Simulation summary

- Ti2Co2Pd in P4/mbm: PBEsol average DOS within approximately ±0.2 eV of the Fermi level 0.927 states/eV per atom, G_VRH 65.13 GPa, VRH Young's modulus 175.7 GPa, elastic stiffness c11 271.0 GPa, elastic stiffness c12 178.1 GPa, elastic stiffness c13 144.9 GPa
- Hf2Ir in I4/mmm: LDA average DOS within approximately ±0.2 eV of the Fermi level 0.606 states/eV per atom, mean Fermi velocity ⟨vF⟩ 4.068 10⁵ m/s
- CaPtPdIn (110) surface in F-43m, 9.4 Å thick film: r2SCAN+SOC average DOS within approximately ±0.2 eV of the Fermi level 0.329 states/eV per atom
- Ag3Sn in P63/mmc, (0001) surface, 9.5 Å film: rev-vdW-DF2 average DOS within approximately ±0.2 eV of the Fermi level 0.262 states/eV per atom
- Y3RuGa3Ge2 (10-10) surface in P-62m, 17.9 Å thick film: PBEsol average DOS within approximately ±0.2 eV of the Fermi level 0.486 states/eV per atom
- RhPd4Ni4 in I4/mmm: HSE06 average DOS within approximately ±0.2 eV of the Fermi level 0.457 states/eV per atom, spin polarization near EF -58.36 %, highest spin moment of any atom 1.213 μB
- Hf2PtGa2 (001) surface in C2/m, 8.6 Å thick film: HSE06 average DOS within approximately ±0.2 eV of the Fermi level 0.369 states/eV per atom
- HfTiVSe6 in Cm, atomically thin sheet, thickness 1 layer: HSE06+D3(BJ) average DOS within approximately ±0.2 eV of the Fermi level 0.168 states/eV per atom, spin polarization near EF 33.22 %, highest spin moment of any atom 1.718 μB